First-principles data

* GeHfTi [P4/nmm, #129], +1% biaxial strain in the (110) plane: rMS-RPBEl density of states within about 0.2 eV of the Fermi level 0.782 states/eV per atom
* CSbV2 [P63/mmc, #194], +1.5% biaxial strain in the (0001) plane: v2-sregTM density of states within about 0.2 eV of the Fermi level 0.960 states/eV per atom
* MgLaNi [C2/m], at 2 GPa: AM05 density of states within about 0.2 eV of the Fermi level 0.717 states/eV per atom
* InNTi2 [P63/mmc, #194], -0.8% uniaxial strain along [1-100]: r2SCAN density of states within about 0.2 eV of the Fermi level 0.513 states/eV per atom, energy relative to the unstrained cell 0.663 meV/atom, uniaxial stress, positive in tension -1.867 GPa